{"compound": "CuAu-type CuInS₂", "system": "Zn on the Cu site, 1 in 8", "method": "DFT-PBEsol", "substitution energy [eV]": 0.14}
{"compound": "ordered TiSi₀.₅Ge₀.₅", "space_group": "Pmmm, no. 47", "system": "In on the Ge site, 1 in 8", "method": "DFT (LDA)", "remark": "doubtful: it includes the strain energy of another functional's geometry", "substitution energy [eV]": 1.07}
{"compound": "PdTa₂S₃Se₃", "system": "P on the Se site (site 1 of 3) in a sheet, 1 in 9", "method": "PET-MAD-S 1.6 (machine-learned potential)", "substitution energy [eV]": 1.45}
{"compound": "CaCuP", "space_group": "P6₃/mmc, no. 194", "system": "Pd on the Cu site, 1 in 8", "method": "DFT-PBEsol", "substitution energy [eV]": -0.56}
{"compound": "HfTiS₂Se₂", "system": "P on the S site in a sheet, 1 in 12", "method": "DFT-PBEsol", "substitution energy [eV]": 2.28}
{"compound": "InBr", "space_group": "Cmcm", "system": "Zn substituting for In, 1 in 12", "method": "DFT-PBE", "remark": "doubtful", "substitution energy [eV]": 1.34}
{"compound": "NaO₄I", "space_group": "C2/c, no. 15", "system": "F on the O site, 1 in 16", "method": "SevenNet-l3i5 (machine-learned potential)", "substitution energy [eV]": -1.85}
{"compound": "LiBaF₃", "space_group": "Pm3̄m, no. 221", "system": "Mg on the Li site, 1 in 8", "method": "revPBE", "remark": "doubtful: it includes the strain energy of another functional's geometry", "substitution energy [eV]": 2.31}
{"compound": "Ga₃AsSb₂", "space_group": "P3m1, no. 156", "system": "Zn on the Ga site (next to 3 As and 1 Sb), 1 in 12", "method": "PET-OMAD-S (machine-learned potential)", "substitution energy [eV]": 0.28}
{"compound": "Ti₂Sn₂S₇Se", "space_group": "P3m1, no. 156", "system": "Al on the Sn site (site 2 of 2), 1 in 6", "method": "PBE+D3(BJ)", "substitution energy [eV]": -0.87}
{"compound": "ordered Ge₀.₁₂₅Si₀.₈₇₅", "space_group": "P1, no. 1", "system": "B on the Si site (site 3 of 7), 1 in 28", "method": "LAK", "remark": "doubtful: it includes the strain energy of another functional's geometry", "substitution energy [eV]": 1.07}
{"compound": "CdZn₃S₃Te", "space_group": "P3m1, no. 156", "system": "As on the Te site, 1 in 4", "method": "DFT-r2SCAN", "substitution energy [eV]": 0.75}